With r²SCAN, we obtain for the (100) surface of PtP2 [Pnnm] a surface energy per unit area of 1.64 J m-2.

With r²SCAN, we obtain for the (100) surface plane of cubic PaOs3B [Pm-3m, no. 221] a surface energy per unit area of 2.70 J m-2.